With LAK on r2SCAN geometries, we obtain for a Zn atom (bonded to 4 O at 1.84 to 2.05 Å) in amorphous In-Ga-Zn oxide (In:Ga:Zn = 1:1:2) (defect-free, quenched sample 6) (remark: such values missed their lab check; a learned potential made the glass) a zinc-67 quadrupolar coupling C_Q of 26.8 MHz.
Calculations on a Zn atom (bonded to 4 O; to 5 O without the defect; 3.93 Å from the defect) at an O vacancy holding one H (charge -1; as H on metal; the missing O was bonded to 1 In and 3 Zn; nearest metals In at 1.4 Å, Zn at 1.8 Å, Zn at 2.1 Å, Zn at 2.7 Å and Zn at 3.3 Å) in In-Zn-O in the amorphous phase (In:Zn at. ratio 1:3) with LAK on r2SCAN geometries (remark: such values missed their lab check; a learned potential made the glass; it may ionize in a larger cell; metals trap two of the electrons, and in HSE06 such forms are almost never as stable as charge +1; the sign means little, as η is near 1) yield a zinc-67 quadrupolar coupling C_Q of -17.3 MHz.